First-principles data

formula & system & functional & remark & Fermi energy, from the orthorhombic Hf0.5Zr0.5O2 VBM, at which charge states +2 and +1 are equally stable [eV] & Fermi energy, from the orthorhombic Hf0.5Zr0.5O2 VBM, at which charge states +1 and 0 are equally stable [eV] & Fermi energy, from the orthorhombic Hf0.5Zr0.5O2 VBM, at which charge states -1 and -2 are equally stable [eV] \\
\hline
an O vacancy with 2 Al in place of Hf and Zr beside it near the interface of orthorhombic Hf0.5Zr0.5O2(100) on amorphous SiO2 & 0.3 Å into the orthorhombic Hf0.5Zr0.5O2 from interface 1 & HISS & one site in one model; a metastable level in HSE06; the same calculation in HSE06 missed its lab check & 2.48 & 1.70 & 4.16 \\